{"formula": "amorphous GaZnO_x (Ga/Zn = 1/1)", "case": "O atom (bonded to 1 Ga and 2 Zn; 3.32 Å from the defect) at an O vacancy (charge +2; the missing O was bonded to 1 Ga and 3 Zn; nearest metals Ga at 2.1 Å, Zn at 2.2 Å, Zn at 2.3 Å, Zn at 2.4 Å and Zn at 3.7 Å)", "xc": "LAK on r2SCAN geometries", "remark": "such values missed their lab check; a learned potential made the glass", "nuclear quadrupole coupling constant C_Q of ¹⁷O [MHz]": 2.99}
{"formula": "amorphous InZnO_x (In/Zn = 2/1)", "case": "O atom (bonded to 3 In; 3.58 Å from the defect) at an O vacancy (charge 0; the missing O was bonded to 4 In; nearest metals In at 1.7 Å, In at 2.4 Å, In at 2.5 Å, In at 2.8 Å and Zn at 3.7 Å)", "xc": "HSE06 on r2SCAN geometries", "remark": "such values missed their lab check; a learned potential made the glass; includes a lasting rearrangement of the glass", "nuclear quadrupole coupling constant C_Q of ¹⁷O [MHz]": 6.44}
{"formula": "amorphous multicomponent oxide with In, Ga and Zn cations in a mole ratio of 1:4:1", "case": "O atom (bonded to 2 In and 1 Ga; 2.69 Å from the defect) at an O vacancy holding one H (charge -1; as H on metal; the missing O was bonded to 1 In and 2 Ga; nearest metals In at 1.7 Å, Ga at 1.9 Å, Ga at 1.9 Å, Ga at 3.2 Å and Ga at 3.6 Å)", "xc": "LAK on r2SCAN geometries", "remark": "such values missed their lab check; a learned potential made the glass; metals trap two of the electrons, and in HSE06 such forms are almost never as stable as charge +1", "nuclear quadrupole coupling constant C_Q of ¹⁷O [MHz]": 5.16}
{"formula": "amorphous multicomponent oxide with In, Ga and Zn cations in a mole ratio of 2:3:1", "case": "O atom (neighbours Zn at 1.91 Å (which has 3 O), In at 2.09 Å (5 O), In at 2.10 Å (6 O); 3.07 Å from the defect) at an O vacancy with one H 3.0 Å away (charge -1; as H on metal; the missing O was bonded to 2 Ga and 1 Zn; the metals nearest to the vacant site are Zn at 1.8 Å, In at 2.0 Å, In at 2.5 Å, Ga at 3.3 Å and Ga at 3.5 Å)", "xc": "HSE06 on r2SCAN geometries", "remark": "such values missed their lab check; a learned potential made the glass; metals trap two of the electrons, and in HSE06 such forms are almost never as stable as charge +1; includes a lasting rearrangement of the glass", "nuclear quadrupole coupling constant C_Q of ¹⁷O [MHz]": 4.75, "asymmetry parameter of the nuclear quadrupole interaction": 0.65}